{"formula": "gas-phase reaction of RhH(CO)3 with H2 giving the oxidative-addition product RhH3(CO)3", "xc": "transition-state theory with Eckart tunneling on ωB97M-V//ωB97X-D3(BJ)", "remark": "this method missed its lab check on rates; a lower saddle may exist; overstated, as the saddle lies below the reactants; may be far slower at low pressure", "log10 k_HPL at 100 °C (k in cm³/molecule/s)": -12.7, "log10 k_HPL at 200 °C (k in cm³/molecule/s)": -12.6, "log10 k_HPL at 300 °C (k in cm³/molecule/s)": -12.5, "log10 k_HPL at 400 °C (k in cm³/molecule/s)": -12.4}
{"formula": "gas-phase reaction HF + Si(NH2)(OSiH3)3 → NH3 + SiF(OSiH3)3", "case": "second reactant: a molecular model of an amino group on oxide; surface modeled: silicon oxynitride", "xc": "transition-state theory with Eckart tunneling on CCSD(T)//ωB97X-D3(BJ)", "remark": "not checked against measurements; overstated, as the saddle lies below the reactants", "log10 k_HPL at 100 °C (k in cm³/molecule/s)": -18.3, "log10 k_HPL at 200 °C (k in cm³/molecule/s)": -17.5, "log10 k_HPL at 300 °C (k in cm³/molecule/s)": -17.0, "log10 k_HPL at 400 °C (k in cm³/molecule/s)": -16.6}
{"formula": "homogeneous gas-phase silylation step Ni(CH2CHCH2)2 + SiH4 → Ni(CH2CHCH2)(SiH3) + CH3CHCH2", "xc": "transition-state theory with Eckart tunneling on PBE0-D3(BJ)//ωB97X-D3(BJ)", "remark": "not checked against measurements", "log10 k_HPL at 100 °C (k in cm³/molecule/s)": -21.1, "log10 k_HPL at 200 °C (k in cm³/molecule/s)": -19.3, "log10 k_HPL at 300 °C (k in cm³/molecule/s)": -18.1, "log10 k_HPL at 400 °C (k in cm³/molecule/s)": -17.3}
{"formula": "the gas-phase abstraction Ta(CH3)3Cl2 + SiH3 → Ta(CH3)3Cl + SiH3Cl", "xc": "transition-state theory with Eckart tunneling on ωB97M-V//ωB97X-D3(BJ)", "remark": "not checked against measurements; part of the path wasn't followed, so the barrier may be higher; overstated, as the saddle lies below the reactants; strong spin-orbit coupling is left out", "log10 k_HPL at 100 °C (k in cm³/molecule/s)": -10.0, "log10 k_HPL at 200 °C (k in cm³/molecule/s)": -10.6, "log10 k_HPL at 300 °C (k in cm³/molecule/s)": -11.0, "log10 k_HPL at 400 °C (k in cm³/molecule/s)": -11.2}
{"formula": "exchange reaction Ti(CH3)Cl3(g) + BH3(g) → TiHCl3(g) + BH2CH3(g)", "xc": "transition-state theory with Eckart tunneling on r2SCAN-D4//ωB97X-D3(BJ)", "remark": "not checked against measurements; part of the path wasn't followed, so the barrier may be higher; overstated, as the saddle lies below the reactants; the pair may be trapped as a complex", "log10 k_HPL at 100 °C (k in cm³/molecule/s)": -13.2, "log10 k_HPL at 200 °C (k in cm³/molecule/s)": -13.0, "log10 k_HPL at 300 °C (k in cm³/molecule/s)": -12.9, "log10 k_HPL at 400 °C (k in cm³/molecule/s)": -12.8}
{"formula": "protonolysis reaction TiF4(g) + H2O2(g) → Ti(OOH)F3(g) + HF(g)", "xc": "transition-state theory with Eckart tunneling on PW6B95-D3(BJ)//ωB97X-D3(BJ)", "remark": "the same calculation in ωB97M-V missed its lab check on rates", "log10 k_HPL at 100 °C (k in cm³/molecule/s)": -18.3, "log10 k_HPL at 200 °C (k in cm³/molecule/s)": -17.4, "log10 k_HPL at 300 °C (k in cm³/molecule/s)": -16.8, "log10 k_HPL at 400 °C (k in cm³/molecule/s)": -16.3}
{"formula": "addition reaction WOCl4 + H2 → WH(OH)Cl4 in the gas phase", "xc": "transition-state theory with Eckart tunneling on PBE0-D3(BJ)//ωB97X-D3(BJ)", "remark": "not checked against measurements; may be far slower at low pressure", "log10 k_HPL at 100 °C (k in cm³/molecule/s)": -36.8, "log10 k_HPL at 200 °C (k in cm³/molecule/s)": -31.8, "log10 k_HPL at 300 °C (k in cm³/molecule/s)": -28.4, "log10 k_HPL at 400 °C (k in cm³/molecule/s)": -25.9}
{"formula": "gas-phase reaction Ru(cymene) + Si(OH)(NH2)3 → RuH(OSi(NH2)3)(cymene)", "case": "second reactant: a molecular model of a silanol on nitride; surface modeled: silicon nitride; cymene: p-cymene", "xc": "transition-state theory with Eckart tunneling on PW6B95-D3(BJ)//ωB97X-D3(BJ) (ωB97X-V for some structures)", "remark": "not checked against measurements; another of the model's groups binds in the highest saddle, which may lie too low; needs a change of spin, so may be far slower; overstated, as the saddle lies below the reactants", "common logarithm of the limiting high-pressure second-order rate constant in cm³/(molecule·s) at 100 °C via the singlet pathway": -9.6, "common logarithm of the limiting high-pressure second-order rate constant in cm³/(molecule·s) at 200 °C via the singlet pathway": -9.6, "common logarithm of the limiting high-pressure second-order rate constant in cm³/(molecule·s) at 300 °C via the singlet pathway": -10.5, "common logarithm of the limiting high-pressure second-order rate constant in cm³/(molecule·s) at 400 °C via the singlet pathway": -11.5}